Computed values

With HSE06, we obtain for hexagonal Sn2CoLa6 [#189] ((0001) in-plane biaxial strain of -1.5%) an average DOS within approximately ±0.2 eV of the Fermi level of 0.981 states/eV per atom, an E(ε) − E(0) of 2.825 meV/atom and an average in-plane stress (tensile positive) of -1.142 GPa.
With MACE-MPA-0 (machine-learned potential), we obtain for rhombohedral BiSr2I [#166] a formation energy per atom of -1.30 eV per atom.
With HSE06, we obtain for cubic Fe3O4 a highest spin magnetic moment among all atomic sites of 4.025 μB. In the lab, it shows an ordered moment of 3.82 μB (for Fe, A site, polarized neutron diffraction).
With GGA-PBEsol, we obtain for orthorhombic CoMnB2 [#26] an average DOS within approximately ±0.2 eV of the Fermi level of 0.634 states/eV per atom, a spin polarisation near the Fermi level of -40.53 %, a highest spin magnetic moment among all atomic sites of 1.624 μB, a magnetocrystalline anisotropy K per atom (K > 0 for an easy axis) of 0.000 meV/atom, a magnetocrystalline anisotropy energy density (positive for an easy axis) of -0.008 MJ/m³ and an atomic orbital magnetic moment (most magnetic element) of 0.009 μB.
With optB88-vdW+U, we obtain for rhombohedral RhCu2Cl6 [#148] an average DOS within approximately ±0.2 eV of the Fermi level of 0.806 states/eV per atom, a spin polarisation near the Fermi level of -56.24 % and a highest spin magnetic moment among all atomic sites of 0.315 μB.
With r²SCAN, we obtain for orthorhombic Al5RhNi2 [#44] a density ρ of 5.620 g/cm^3, a mean nearest-neighbour distance of 2.589 angstrom, a lattice parameter a of 3.645 angstrom, a b-axis length of 3.681 angstrom, a lattice parameter c of 15.64 angstrom and an average of the 12 shortest interatomic distances from the Rh site of 2.678 angstrom.
With r²SCAN, we obtain for cubic Al [#225] ([001], [110] shear strain component = +3.38%) a calculated electronic band gap of 0.00 eV. In experiments on unstrained Al (Fm-3m), the band gap is 0 eV (a metal, no gap).
Calculations on tetragonal Mg5Ca2Si3 [#99] (in the Sr2Mg5Si3 lattice) with r²SCAN yield a mean nearest-neighbour distance of 2.785 angstrom and an average first-shell bond length around the Ca site of 3.490 angstrom.
Calculations on Ba2MgMoO6 [Fm-3m] with HSE06 yield a formation energy per atom of -2.72 eV per atom.
With r²SCAN, we obtain for monoclinic NbBiCa2O6 [#12] an electron effective mass of 0.50 mₑ.
Calculations on Pt5NiCu4 [P4/mmm] with TASK yield a net magnetic moment μ of 0.19 μ_B/atom.
Calculations on orthorhombic La4Sc4Sb3As [#38] with r²SCAN yield an average volume per atom of 26.5 Å^3/atom.
Calculations on triclinic C13H17I2N5O2Pt [#2] with rVV10 yield an electron effective mass of 3.62 mₑ.
With r²SCAN, we obtain for BaSrZrTiO6 [F-43m] (+4.5% uniaxial strain along [001]) a density ρ of 5.547 g/cm^3, a mean nearest-neighbour distance of 2.168 angstrom, a minimum first-shell distance around Sr of 2.847 angstrom, a maximum first-shell Sr–neighbour separation r_max of 2.927 angstrom and a mean transverse normal strain of -0.944 %.
Calculations on rhombohedral ZrAl2SrO6 [#155] with r²SCAN yield a density ρ of 5.343 g/cm^3, a mean nearest-neighbour distance of 1.958 angstrom, a lattice parameter a of 5.262 angstrom, a lattice parameter c of 12.78 angstrom and an average of the 12 shortest interatomic distances from the Sr site of 2.653 angstrom.
With HLE17, we obtain for hexagonal BP [#194] ((0001) in-plane biaxial strain of +1.5%) (remark: doubtful) an electron effective mass of 0.35 mₑ. In the lab, unstrained BP (zincblende, F-43m) shows an electron mass of 0.67 m_e (300 K).
With AM05, we obtain for LuVF6 [Fm-3m] (remark: doubtful: the average over energy may be far from the value at the Fermi level itself, and can even change the other way) an average DOS within approximately ±0.2 eV of the Fermi level of 0.918 states/eV per atom.
Calculations on monoclinic HfTi2S4Se2 [#8] (at 8 GPa) with r2SCAN+D3(BJ) yield an average DOS within approximately ±0.2 eV of the Fermi level of 0.138 states/eV per atom.
Calculations on rhombohedral MnCd3Te4 [#160] with r²SCAN yield a formation energy per atom of -0.56 eV per atom.
Calculations on Li3NbS2Se2 [Cmm2] (+1.6% biaxial strain in the (100) plane, other dimensions held) with SCAN (remark: doubtful) yield a m_h* (harmonic average over directions) of 1.978 mₑ.
Calculations on Lu2ScNbO7 [Cmcm] with r²SCAN yield a calculated smallest valence-to-conduction band gap at the same k-point of 3.197 eV.
Calculations on tetragonal SeO2 [#135] ([100] axis strained uniaxially by -1.2%) with PBE0 yield a calculated smallest valence-to-conduction band gap at the same k-point of 6.013 eV and a median energy of optical transitions of 9.443 eV.
With r²SCAN, we obtain for GeCO4 [I-4] an average volume per atom of 11.0 Å^3/atom.
Calculations on Co2Pt2Ni3Al7 [P4/mmm] (on the lattice of Ir2Pt2Ni3Al7) with MACE-MPA-0 (machine-learned potential) yield a bulk modulus of 136 GPa.
With r2SCAN+D3(BJ), we obtain for Ca2SOCl2 [C2] a formation energy per atom of -2.37 eV per atom.
With r²SCAN, we obtain for orthorhombic AlZr6Mg [#65] (ordered, space group Cmmm) an average volume per atom of 21.6 Å^3/atom.
With GGA-PBEsol, we obtain for monoclinic NiZrSi3 [#10] an average DOS within approximately ±0.2 eV of the Fermi level of 0.200 states/eV per atom, a Hill-averaged shear modulus G_H of 96.84 GPa, a Young's modulus (Voigt–Reuss–Hill average) of 241.4 GPa, a Hill-averaged Poisson ratio of 0.246, a v_L (polycrystal) of 7.389 km s⁻¹ and a S-wave velocity of the polycrystalline material of 4.287 km s⁻¹.
Calculations on tetragonal ZrFeMnGe2 [#119] (at 3 GPa) with r²SCAN yield an average DOS within approximately ±0.2 eV of the Fermi level of 0.486 states/eV per atom, a spin polarisation near the Fermi level of 40.75 % and a highest spin magnetic moment among all atomic sites of 2.856 μB.
With r²SCAN, we obtain for monoclinic GeSi7 [#8] ((010) in-plane biaxial strain of +1.6%) a maximum first-shell Ge–neighbour separation r_max of 2.430 angstrom and an out-of-plane strain normal to (010) of -0.679 %.
Calculations on orthorhombic C6H18AlCl3N2 [#62] ([100] axis strained uniaxially by +2%) with HSE06+D3 yield a calculated smallest valence-to-conduction band gap at the same k-point of 7.408 eV, an E(ε) − E(0) of -0.087 meV/atom and a σ_uniaxial (tensile > 0) of 0.130 GPa.
With PET-MAD-S 1.6 (machine-learned potential), we obtain for monoclinic Ag5SbSe4 [#12] a formation energy per atom of -0.09 eV per atom.
Calculations on CsCuAs [C2/m] (-1% biaxial strain in the (100) plane) with GGA-PBEsol yield an average volume per atom of 29.6 Å^3/atom.